{"compound": "Au₂KBr₃", "space_group": "Cmcm", "method": "PBE+D3", "theoretical smallest valence-to-conduction band gap at the same k-point [eV]": 2.423}
{"compound": "titania(B)", "system": "+0.8% biaxial strain parallel to (001)", "method": "AM05", "remark": "doubtful", "hole eff. mass (directional harmonic avg.) [mₑ]": 3.793, "lab value": "unstrained TiO2 (anatase, I41/amd): hole mass 0.8 m_e (298 K)"}